First-principles data

Compound; Space group; Case; experimental value; Functional; Result
MnFePtNi5; No. 123; -1% biaxial strain in the (100) plane; -; optB88-vdW; "electronic density of states near the Fermi level (within about 0.2 eV) 0.778 states/eV per atom; spin polarisation near the Fermi level -32.76 %; highest spin magnetic moment among all atomic sites 3.143 μB"
4H-SiC; -; +2.4% biaxial strain in the (0001) plane; unstrained SiC (cubic, F-43m): smallest direct gap = 6.0 eV (300 K); HSE06@PBE; calculated lowest direct band-gap energy E_dir 4.300 eV
PtSe2; -; 2D form, -1.5% biaxial strain in its plane; -; GFN1-xTB (tight binding); calculated bandgap 0.95 eV
ordered In0.5Ga0.5AlSe3; No. 146; -1% uniaxial strain along [11-20]; -; PET-MAD-S 1.6 (machine-learned potential); cell volume per atom 21.9 Å³/atom